DFT results

carbon dioxide [No. 136] (at p = 4 GPa) was studied in DFT-PBE (remark: doubtful: it includes the strain energy of another functional's geometry), where its H − H(P41212) equals 998.4 meV per atom.